{"compound": "clean Si(001)-2×1", "system": "band of the antisymmetric Si-H stretch of SiH2 bonded to Ge and Si (one mode per cell) at the reacting site after the step Si2H6(g) → Si2H5* + H* (at neighbouring atoms of two dimers in one row (bare Si and bare Ge)), 2.4 nm² cell", "method": "rev-vdW-DF2", "remark": "not checked against measurements; the product may have lower forms", "per-cell infrared absorption intensity for light polarized normal to the surface [km/mol]": 0.2}
{"compound": "amorphous SiO2 with 4.1 OH per nm²", "system": "band of the symmetric C-H stretch of CH3 bonded to C (mixed with the antisymmetric C-H stretch of CH3 bonded to N; one mode per cell) at the reacting site after the step O-H* + O-Hf(NEtMe)3* → (O)2Hf(NEtMe)2* + HNEtMe (earlier: Hf(NEtMe)4 binds at O-H and loses NEtMe as HNEtMe), 1.5 nm² cell", "method": "DFT-PBEsol", "remark": "not checked against measurements; one small patch, and a learned potential made the glass; the product may have lower forms", "per-cell infrared absorption intensity for light polarized normal to the surface [km/mol]": 7.8}